Computed values

amorphous Ta3N5, reaction Ta-N + NH3 → Ta-NH2 + H-N of one molecule with one Ta-N bond, at one 2.2 Å bond picked for a low transition state and for a low product, with the attacked Ta bonded to 6 N, and the leaving N to 3 Ta at angles of 94° and 172° to the bond, at the transition state
functional: r²SCAN+rVV10
remark: a learned potential made the glass; other bonds change too; the attacked bond doesn't fully break
QTAIM charge of the attacked Ta center: 2.60 e
leaving N Bader charge: -1.50 e
q_Bader(N of the molecule): -1.38 e
AIM charge on the hydrogen atom being transferred: 0.47 e